Simulation summary

compound & system & functional & remark & work function [eV] \\
\hline
WReSe$_{4}$ & two-dimensional crystal, in-plane ε$_{xx}$ = ε$_{yy}$ = +1.2% & DFT (PBEsol) & - & 4.7 \\
PdNb$_{2}$S$_{6}$ & two-dimensional crystal, in-plane ε$_{xx}$ = ε$_{yy}$ = +3.6% & DFT (PBE) & - & 5.7 \\
CuGaAsCl & two-dimensional crystal, keeping the CuScAsCl lattice & RPBE & doubtful & 4.3 \\
VPS4 & sheet & DFT-LDA & - & 5.3 \\
TiSe$_{2}$ (titanium(IV) selenide) & two-dimensional crystal & DFT (PBEsol) & - & 5.3 \\
VPBr & two-dimensional crystal, in-plane ε$_{xx}$ = ε$_{yy}$ = +2% & DFT-LDA & doubtful & 4.4 \\
TiSnS4 & sheet, -2% biaxial strain in its plane & DFT (PBE) & doubtful & 6.2 \\
NbSnS$_{4}$ & two-dimensional crystal & DFT (PBEsol) & - & 6.2 \\
TaS$_{2}$ (tantalum disulphide) & two-dimensional crystal & revPBE & - & 4.9 \\
ZrSnSe$_{2}$Te$_{2}$ & two-dimensional crystal & DFT (PBE) & doubtful & 5.3 \\
VSnS$_{2}$Se$_{2}$ & two-dimensional crystal, keeping the TaSnS$_{2}$Se$_{2}$ lattice & WC & - & 5.9 \\
HfSnTe4 & sheet & HSE03 & doubtful: this k-mesh is coarse for a metal & 5.5 \\
WTe$_{2}$ (tungsten(IV) telluride) & two-dimensional crystal & r2SCAN meta-GGA & - & 4.5 \\
MoTeSe & two-dimensional crystal, keeping the SnTeSe lattice & DFT (PBE) & - & 5.0 \\
ordered W$_{0.5}$Mo$_{0.5}$Te$_{2}$ & two-dimensional crystal & PW91 & - & 4.5 \\
MoReS$_{4}$ & two-dimensional crystal, in-plane uniaxial ε = +1%, ⊥ shortest lattice translation, other dimensions kept constant & PBE+SOC & - & 4.5 \\